First-principles data

PBEsol gives Cu3 Sc3 Se8 Si1 [P-4, tetragonal] ((001) in-plane biaxial strain of -3.6%, no out-of-plane cell relaxation) an energy relative to the unstrained cell of 20.85 meV/atom and a mean in-plane stress, positive in tension of -4.187 GPa.
PBEsol gives PtAu [P4/mmm] (1 + 1 superlattice) a volume of 16.0 Å³ per atom.
LDA (VWN) gives Mg1 Si2 [R-3m, rhombohedral] (keeping the MgGe2 lattice) a density of states within about 0.2 eV of the Fermi level of 0.294 states/eV per atom and a mean Fermi velocity of 7.332 10⁵ m/s.
evGW0@r²SCAN gives SrInGeH [P3m1] a computed smallest direct gap of 1.253 eV.
r2SCAN predicts that Ga1 P1 Sr1 [P3m1, trigonal] (remark: doubtful: the gap is so narrow that the bands may be crossed or inverted) has a computed band gap of 0.09 eV.
revTPSS predicts that Al2 As5 In4 P1 [P3m1, trigonal] has a formation energy of -0.23 eV per atom.
mBEEF predicts that Ga1 K1 Si1 [P6_3/mmc, hexagonal] has a formation energy of -0.14 eV per atom.
PET-MAD-S 1.6 (machine-learned potential) predicts that Ag1 Ca2 I6 Li1 [R3, rhombohedral] has a bulk modulus of 22 GPa.
CAM-B3LYP predicts that S1 Se2 Te1 Zn4 [P3m1, trigonal] has a computed band gap of 3.93 eV.
optB88-vdW gives Se1 Te1 W1 [C2/m, monoclinic] (-3% (100) biaxial strain) a volume of 23.6 Å³ per atom.
PBEsol gives ordered HgSe0.8Te0.2 [R3m, rhombohedral] (uniaxial strain ∥ [0001]: +2.4%) a volume of 30.2 Å³ per atom.
PBEsol gives Cs2Na2SeTe [P4mm] a volume of 35.8 Å³ per atom.
r2SCAN predicts that Ba2V2Se2OF2 [I4/mmm] (+1.5% uniaxial strain along [100]) (remark: not the ground state) has a lowest optical phonon at the zone centre (negative if imaginary) of 71.72 cm⁻¹.
PBEsol+DMFT gives Fe5Ge [P-3m1] a largest lasting moment of a d shell in the paramagnet of 2.353 μB and a largest instantaneous moment of a d shell of 2.628 μB.
r²SCAN+D3(BJ)-ATM gives K2 O1 Rb4 Te2 [I4/mmm, tetragonal] a static dielectric constant of 8.4.
LDA gives BeZnSe2 [R-3m] a computed band gap of 0.00 eV.
PET-OMat-S (machine-learned potential) predicts that Ag1 Te1 Tl1 [P4/nmm, tetragonal] has a lowest optical phonon at the zone centre (negative if imaginary) of 12.02 cm⁻¹.
HSE06 predicts that Hf2 O8 Si1 Ti1 [I-4m2, tetragonal] (pressurized to 9 GPa) has a computed smallest direct gap of 5.675 eV.
PET-OMAD-S+D3(BJ) (machine-learned potential) gives Ag2 S3 Se1 Sn1 Zn1 [Cm, monoclinic] a bulk modulus of 65 GPa.
PBEsol gives Cd3 Hg1 S3 Te1 [R3m, rhombohedral] a formation energy of -0.47 eV per atom.
PET-OMAD-S (machine-learned potential) gives Al1 As1 In4 P4 [I-4m2, tetragonal] an elastic constant C44 of 40.20 GPa, a Poisson's ratio (Hill average) of 0.299, a Vickers hardness (empirical estimate) of 4.610 GPa, a longitudinal speed of sound in a polycrystal of 4.817 km/s, a transverse speed of sound in a polycrystal of 2.582 km/s and an elastic Debye temperature of 294.2 K.
GLLB-SC gives SrCa2Te3 [P-3m1] a mean electron effective mass of 0.37 electron masses.
PBEsol gives Hg3 O8 W2 Zn1 [P1, triclinic] a bulk modulus of 50 GPa.
WC gives B2 C1 Te1 [I-42d, tetragonal] a volume of 11.6 Å³ per atom.
AM05 gives Co6 Ga1 Pb4 Zn1 [P6/mmm, hexagonal] (remark: doubtful) a net magnetic moment of 0.31 μB per atom.
LDA gives YPt3Ga4 [P4/mmm] a density of states within about 0.2 eV of the Fermi level of 0.466 states/eV per atom.
LDA gives stannite-type Cu2HgGeTe4 a volume of 27.6 Å³ per atom.
r2SCAN gives B1 Ta1 [Cmcm, orthorhombic] ([100], [010] shear strain component = +4.5%) a lowest optical phonon at the zone centre (negative if imaginary) of 166.3 cm⁻¹.
r²SCAN+D3(BJ) gives Hf1 In2 Mg1 O6 [R3, rhombohedral] a formation energy of -2.64 eV per atom.
r²SCAN+D3(BJ) predicts that Cu1 Li1 Na1 P1 S4 [I-4, tetragonal] (remark: without LO-TO splitting) has a highest zone-center phonon frequency of 533 cm⁻¹.
HISS gives Ru1 Zn6 [Fm-3m, cubic] a computed band gap of 0.00 eV.
PET-MAD-S 1.6 (machine-learned potential) predicts that TaV5C3 [R3] has an elastic constant C44 of 68.48 GPa, a Poisson's ratio (Hill average) of 0.272, a longitudinal speed of sound in a polycrystal of 6.932 km/s, a transverse speed of sound in a polycrystal of 3.881 km/s and an elastic Debye temperature of 572.7 K.